crystal; symmetry; system; method; remark; result
Ni1 Ru1 Y4; I422, no. 97; -; BLYP; -; volume 25.1 Å³/atom
La1 N1 Sc2 Se2; P-3m1, no. 164; -; WC; -; formation energy -1.73 eV/atom
TaNbN; P-3m1; -; OFR2; -; volume 13.4 Å³/atom
Cr1 Rb1 S2; R3m, no. 160; -1% biaxial strain in the (10-10) plane; PBEsol0; doubtful: the step to a band edge, which was taken from another method's bands, may not hold here; calculated band gap 3.07 eV
Li1 Nb2 O8 Ta1; Cm, no. 8; -; PBEsol; -; static dielectric constant 29.0
C1 F2 Lu1 Sc1; C2/m, no. 12; -; HSE06+D3(BJ); -; volume 13.6 Å³/atom
Y2PdAg; Fm-3m; -; r²SCAN; -; formation energy -0.62 eV/atom
HfNbSi; Ima2; on the lattice of HfWSi; r²SCAN; -; "electron-phonon coupling constant λ 0.370; electrons' mean free path at 300 K 6.094 nm"